[HSEsol] Cs2PdSe2 (Immm): Hill shear modulus = 11.72 GPa, polycrystalline Young's modulus (Hill) = 31.17 GPa, Hill-averaged Poisson ratio = 0.330, longitudinal wave speed cL in a polycrystal = 2.857 km s⁻¹, polycrystalline shear wave velocity = 1.440 km s⁻¹, Debye temperature from elastic constants = 152.8 K
[r²SCAN] Ca3MgS4 (Cmmm): Hill shear modulus = 43.72 GPa, polycrystalline Young's modulus (Hill) = 107.2 GPa, Hill-averaged Poisson ratio = 0.226, longitudinal wave speed cL in a polycrystal = 6.895 km s⁻¹, polycrystalline shear wave velocity = 4.103 km s⁻¹, Debye temperature from elastic constants = 484.1 K
[SevenNet-0 (machine-learned potential)] LaNi4Ga6 (P-6m2): Hill shear modulus = 26.97 GPa, polycrystalline Young's modulus (Hill) = 75.14 GPa, elastic stiffness coefficient c11 = 150.1 GPa, elastic stiffness coefficient c12 = 99.76 GPa, elastic stiffness coefficient c13 = 99.52 GPa, elastic stiffness coefficient c33 = 154.4 GPa
[MACE-MPA-0 (machine-learned potential)] V4Mo4Cr (I4/mmm): Hill shear modulus = 96.75 GPa, polycrystalline Young's modulus (Hill) = 260.0 GPa, elastic stiffness coefficient c11 = 460.6 GPa, elastic stiffness coefficient c12 = 187.1 GPa, elastic stiffness coefficient c13 = 180.8 GPa, elastic stiffness coefficient c33 = 471.6 GPa
[PET-OMat-S (machine-learned potential)] Mn2Zr3S8 (C2/m): Hill shear modulus = 23.89 GPa, polycrystalline Young's modulus (Hill) = 62.30 GPa, Hill-averaged Poisson ratio = 0.304, longitudinal wave speed cL in a polycrystal = 4.747 km s⁻¹, polycrystalline shear wave velocity = 2.520 km s⁻¹, Debye temperature from elastic constants = 300.4 K
[MACE-MPA-0 (machine-learned potential)] La4FeCuCo2Ge8 (Cm): Hill shear modulus = 43.12 GPa, polycrystalline Young's modulus (Hill) = 110.7 GPa, largest normal-mode wavenumber at the simulation cell's Brillouin-zone center = 274.9 cm-1, mixing energy relative to La2FeCoGe4 and La2CuCoGe4 in the Amm2 structure = -8.749 meV/atom, Hill-averaged Poisson ratio = 0.283, longitudinal wave speed cL in a polycrystal = 4.456 km s⁻¹
[PBEsol] Cd2HgSe2Te (Imm2): Hill shear modulus = 14.37 GPa, polycrystalline Young's modulus (Hill) = 39.19 GPa, Hill-averaged Poisson ratio = 0.364, longitudinal wave speed cL in a polycrystal = 3.211 km s⁻¹, polycrystalline shear wave velocity = 1.486 km s⁻¹, Debye temperature from elastic constants = 160.0 K
[PET-OMat-S (machine-learned potential)] La2PTe (R3m): Hill shear modulus = 32.21 GPa, polycrystalline Young's modulus (Hill) = 81.84 GPa, elastic stiffness coefficient c11 = 90.65 GPa, elastic stiffness coefficient c12 = 35.90 GPa, elastic stiffness coefficient c13 = 43.85 GPa, elastic stiffness coefficient c33 = 110.9 GPa